Simulation summary

At the r2SCAN meta-GGA level, orthorhombic Si2CN4 (#41) (remark: signs depend on the cell's orientation) shows an electronic part of the linear electro-optic coefficient r33 of 0.17 pm/V, an electronic part of the linear electro-optic coefficient r42 of -0.33 pm/V, an electronic part of the linear electro-optic coefficient r23 of -0.22 pm/V, an electronic part of the linear electro-optic coefficient r51 of -0.24 pm/V and an electronic part of the linear electro-optic coefficient r13 of -0.25 pm/V.
According to r²SCAN and r²SCAN+rVV10, rhombohedral ScY2LaSe6 (#146) (remark: signs depend on the cell's orientation) has an electronic part of the linear electro-optic coefficient r13 of 0.34 pm/V, an electronic part of the linear electro-optic coefficient r22 of 0.41 pm/V, an electronic part of the linear electro-optic coefficient r11 of -0.39 pm/V, an electronic part of the linear electro-optic coefficient r33 of 0.28 pm/V, an electronic part of the linear electro-optic coefficient r51 of 0.34 pm/V and an electronic part of the linear electro-optic coefficient r41 of 0.00 pm/V.
At the r2SCAN meta-GGA level, rhombohedral ZnO (#160) (remark: signs depend on the cell's orientation) shows an electronic part of the linear electro-optic coefficient r33 of 4.81 pm/V, an electronic part of the linear electro-optic coefficient r13 of -2.09 pm/V, an electronic part of the linear electro-optic coefficient r51 of -2.07 pm/V and an electronic part of the linear electro-optic coefficient r22 of 1.06 pm/V.
At the r²SCAN and r²SCAN+rVV10 level, trigonal MoW2Se4S2 (#156) (remark: signs depend on the cell's orientation) shows an electronic part of the linear electro-optic coefficient r33 of 0.87 pm/V, an electronic part of the linear electro-optic coefficient r22 of 0.12 pm/V, an electronic part of the linear electro-optic coefficient r51 of -0.10 pm/V and an electronic part of the linear electro-optic coefficient r13 of -0.04 pm/V.